GGA-PBEsol predicts that tetragonal magnesium indium selenide (space group I$\bar{4}$2m) ((110) in-plane biaxial strain of -0.8%) has a strain-induced change in total energy of 0.757 meV per atom and a mean in-plane stress σ$_{∥}$ (positive = tensile) of -0.554 GPa. rev-vdW-DF2 predicts that rhombohedral Cs$_{3}$Rb$_{2}$CuSb$_{2}$ (space group R$\bar{3}$m) (shear strain of +1.5% between the [0001] and [11$\bar{2}$0] directions) has a strain-induced change in total energy of 0.130 meV per atom and a shearing stress (τ) of 0.064 GPa. r2SCAN+D3(BJ) predicts that GaCl (space group C2/m) (+2.4% shear strain between [100] and [010]) has a strain-induced change in total energy of 0.725 meV per atom and a shearing stress (τ) of 0.357 GPa. PET-OMat-S (machine-learned potential) predicts that orthorhombic red lead (space group Pbam) ((100) in-plane biaxial strain of -1.5%) has a strain-induced change in total energy of 2.990 meV per atom and a mean in-plane stress σ$_{∥}$ (positive = tensile) of -1.858 GPa. LDA predicts that tetragonal ordered ZnS$_{0.5}$Se$_{0.5}$ (space group P$\bar{4}$m2) ((001) in-plane biaxial strain of +2.4%) has a strain-induced change in total energy of 6.365 meV per atom and a mean in-plane stress σ$_{∥}$ (positive = tensile) of 2.104 GPa. r²SCAN predicts that trigonal AlSiCN (space group P3m1) ((11$\bar{2}$0) in-plane biaxial strain of -1.5%) has a strain-induced change in total energy of 7.598 meV per atom and a mean in-plane stress σ$_{∥}$ (positive = tensile) of -7.702 GPa. EAM (force field) predicts that awaruite (Ni$_{3}$Fe) (uniaxial strain ∥ [110]: -1%) has a strain-induced change in total energy of 0.683 meV per atom and a uniaxial stress (tension positive) of -2.028 GPa. r²SCAN gives cubic Cs$_{2}$SrCdCl$_{6}$ (space group Fm$\bar{3}$m) ((110) in-plane biaxial strain of +1.6%) a strain-induced change in total energy of 2.288 meV per atom and a mean in-plane stress σ$_{∥}$ (positive = tensile) of 0.687 GPa.